DFT results

Se<sub>2</sub>Te<sub>3</sub>Y<sub>6</sub> in C2/m, V<sub>Y</sub>[0] center (next to 3 Se and 3 Te), 33-atom cell, μ<sub>i</sub> = μ<sub>i</sub>(pure element) / r2SCAN+rVV10 / defect formation enthalpy ΔH<sub>f</sub>: 1.18 eV
Br<sub>5</sub>In<sub>2</sub>K<sub>3</sub> in I4/mmm, In<sub>K</sub>[0] center (site 1 of 2), 30-atom cell, μ<sub>i</sub> = μ<sub>i</sub>(pure element) / AM05 (remark: doubtful: it includes the strain energy of another functional's geometry) / defect formation enthalpy ΔH<sub>f</sub>: 2.43 eV
CdHg<sub>2</sub>Te<sub>6</sub>Zn<sub>3</sub> in Cm, V<sub>Zn</sub>[0] center (site 1 of 3), 36-atom cell, μ<sub>i</sub> = μ<sub>i</sub>(pure element) / PET-OMAD-S+D3(BJ) (machine-learned potential) / defect formation enthalpy ΔH<sub>f</sub>: 1.67 eV
AgSe<sub>4</sub>Sr<sub>2</sub>Y in P2/m, V<sub>Y</sub>[0] center, 32-atom cell, μ<sub>i</sub> = μ<sub>i</sub>(pure element) / r²SCAN / defect formation enthalpy ΔH<sub>f</sub>: 7.91 eV